| crystal | space group | functional | result |
|---|---|---|---|
| TiHfPb2O6 | I4mm | r²SCAN | conduction-band density-of-states effective mass 2.4 mₑ; conduction-band effective DOS at 300 K 9.1e+19 cm⁻³; energy separation to the next conduction band 0.17 eV; effective mass of holes 0.58 mₑ; density-of-states mass md* for holes 1.0 mₑ; hole effective density of states (Nv) at 300 K 2.5e+19 cm⁻³ |
| V2ICl5 | P1 | r²SCAN+U+rVV10 | conduction-band density-of-states effective mass 23 mₑ; conduction-band effective DOS at 300 K 2.8e+21 cm⁻³; CB1–CB2 separation within the CBM spin channel 0.02 eV; effective mass of holes 11 mₑ; density-of-states mass md* for holes 7.3 mₑ; hole effective density of states (Nv) at 300 K 5e+20 cm⁻³ |